Computed values

DFT-HSE06 gives a vacancy of C next to a vacancy of C in 3C-SiC in F-43m (3C polytype, charge +1, spin 1/2, about Cs symmetry, nucleus: C with 4 Si at 1.87 to 2.02 Å, 3.43 Å from the atom with the most spin, mean of 2 alike) an A(¹³C) principal value (smallest in magnitude) of 33.5 MHz, a ¹³C hyperfine tensor eigenvalue with the second-largest absolute value of 33.9 MHz, an A(¹³C) principal value (largest in magnitude) of 47.3 MHz and a core spin-polarisation contribution to the ¹³C Fermi contact term of -4.32 MHz.